DFT results

[scalar-relativistic CCSD(T)] Li + Cs system (two neutral atoms in free space), lowest electronic state found, spin-unrestricted (remark: unlike r2SCAN's): net number of unpaired electrons at 1 Å = 0.00, net number of unpaired electrons at 1.1 Å = 0.00, net number of unpaired electrons at 1.2 Å = 0.00, net number of unpaired electrons at 1.3 Å = 0.00, net number of unpaired electrons at 1.4 Å = 0.00, net number of unpaired electrons at 1.5 Å = 0.00
[PBEsol on HSE06 geometries] m-HfO2, Na-for-Hf substitution, charge -2, spin 1/2, about C1 symmetry, nucleus: Na with 7 O at 2.20 to 2.45 Å, part of the defect, 2.36 Å from the atom with the most spin (remark: this charge is never the stable one): sodium-23 electric quadrupole coupling constant eQV_zz/h = 2.99 MHz, N↑ − N↓ in the atom's Voronoi cell = 0.009 electrons